Computed values

Li3Pt2 [#139]
functional: DFT-PBEsol
DOS near EF (about ±0.2 eV): 0.399 states/eV per atom
Hill-averaged shear modulus GH: 25.91 GPa
isotropic Young's modulus in the Voigt–Reuss–Hill (VRH) scheme: 65.32 GPa
elastic tensor component C11: 175.4 GPa
elastic tensor component C12: 15.11 GPa
elastic tensor component C13: 38.09 GPa

Heusler MnCo2Si [Fm-3m], -1.2% biaxial strain in the (001) plane
functional: PBEsol+SOC
DOS near EF (about ±0.2 eV): 0.307 states/eV per atom
largest atomic spin magnetic moment: 2.921 μ_B
largest single-atom μ_orb (magnitude): 0.026 μ_B
measured: unstrained MnCo2Si (Heusler, Fm-3m): ordered moment 3.57 μB (for Mn)

Ba2IrO6 [Fm-3m], +1.5% biaxial strain in the (110) plane
functional: DFT-PBEsol
DOS near EF (about ±0.2 eV): 0.592 states/eV per atom
strain energy Es: 2.022 meV/atom
average in-plane stress (tensile positive): 1.442 GPa

Hf4N3 [#166]
functional: rev-vdW-DF2
DOS near EF (about ±0.2 eV): 0.392 states/eV per atom

HfPd7 [Fm-3m], at 3 GPa
functional: DFT (r2SCAN)
DOS near EF (about ±0.2 eV): 0.795 states/eV per atom

AgPt4Zn3 [#139], lattice fixed to that of MgPt4Zn3
functional: DFT (LDA)
DOS near EF (about ±0.2 eV): 0.262 states/eV per atom

LiPt5 [#123], lattice fixed to that of Pt5Cu
functional: hybrid DFT (HSE06)
DOS near EF (about ±0.2 eV): 0.859 states/eV per atom
Hill-averaged shear modulus GH: 52.67 GPa
isotropic Young's modulus in the Voigt–Reuss–Hill (VRH) scheme: 139.7 GPa
elastic tensor component C11: 280.6 GPa
elastic tensor component C12: 100.1 GPa
elastic tensor component C13: 109.4 GPa

SrLaRu2Ge2 [P4mm], +2.25% shear strain between [100] and [001]
functional: v2-sregTM
DOS near EF (about ±0.2 eV): 0.750 states/eV per atom